Task: estimate the DFT (r2SCAN) result for dissolved Fe in ScAl (Pm-3m) (rich limits set by the pure elements or spontaneous vacancies, ignoring other compounds) (remark: this method missed its lab check; may not be converged with the cell's size; this route is in doubt).
Answer: equilibrium activation energy of diffusion by Sc vacancies, from its most stable site (Sc-rich) 4.29 eV and equilibrium activation energy of diffusion by Sc vacancies, from its most stable site (Al-rich) 1.51 eV